DFT results

r2SCAN predicts that near-interface N_O with added H in a-SiO2/a-InGaZnO4 (model 2) (a-InGaZnO4 side of interface 1, d = 1.5 Å) (remark: one site in one model; a metastable level in HSE06; the glass itself may hold the carrier; the passivant doesn't stay bonded at the defect; includes a wider rearrangement of the stack; an unsure charge correction; its depth differs with its charge; the same calculation in HSE06 missed its lab check) has a +3/+2 CTL referenced to the VBM of amorphous InGaZnO4 of 1.07 eV and a +2/+1 CTL referenced to the VBM of amorphous InGaZnO4 of 0.64 eV.